First-principles data

At the rVV10 level, a two-dimensional crystal of Hf3Zr2S6Te4 [Cm] (2 layers) shows a theoretical E_gap of 0.0 eV.
According to DFT-PBEsol, La8AgSn2(010) surface [C2/m] (8.0 Å film) has a theoretical E_gap of 0.0 eV.
According to hybrid DFT (HSE06), a (100) film of Ag4In5 (about 10 Å thick, with Au for the outermost In) has a theoretical E_gap of 0.0 eV.
According to SG4, Rh2NiGa3(101) surface [P4/mmm] (11.3 Å film) has a theoretical E_gap of 0.0 eV.
According to HSE06+D3, a sheet of ZrPt2Se5Te [Cm] (3 layers) has a theoretical E_gap of 0.9 eV.
According to PBEsol+DMFT, Mn2CoNi [I-4m2] has a theoretical E_gap of 0.0 eV.
At the DFT (LDA) level, Cu4In2Al2S6TeSe [P1] shows a theoretical E_gap of 0.5 eV.
At the DFT (LDA) level, the (010) surface of IrPTe [Pmn21] (14.7 Å film) shows a theoretical E_gap of 0.0 eV.
According to hybrid DFT (HSE06), the (110) surface of ScRhCuAl [F-43m] (10.9 Å film) has a theoretical E_gap of 0.0 eV.
At the TM level, Cd2HgSeTe2(010) surface [Cmc2_1] (11.7 Å film) shows a theoretical E_gap of 1.1 eV.
According to DFT (r2SCAN), the (001) surface of HgCd2 [I4/mmm] (13.0 Å film) has a theoretical E_gap of 0.0 eV.
According to hybrid DFT (HSE06), ordered Mg0.5Cd0.5S(100) surface [P-4m2] (10.2 Å film) has a theoretical E_gap of 3.2 eV.